First-principles data

Within DFT-PBE, the (1 0 0) surface of PbCdTe₂ (space group Pmn2₁) (6.8 Å thick film) (remark: doubtful) is found to have an electronic density of states near the Fermi level (within about 0.2 eV) of 0.222 states/eV per atom.
Within DFT-PBE, the (1 1 0) surface of Li₂AgCd (space group F-43m) (11.4 Å thick film) (remark: doubtful) is found to have an electronic density of states near the Fermi level (within about 0.2 eV) of 0.393 states/eV per atom.
Within DFT-PBEsol, a (001) film of Rh2Al9 (about 9 Å thick, with Ru for the outermost Al) is found to have an electronic density of states near the Fermi level (within about 0.2 eV) of 0.684 states/eV per atom.
Within DFT-PBEsol, the (1 1 0) surface of γ-CuTi-type TiAg (4.1 Å thick film) (remark: doubtful) is found to have an electronic density of states near the Fermi level (within about 0.2 eV) of 1.283 states/eV per atom.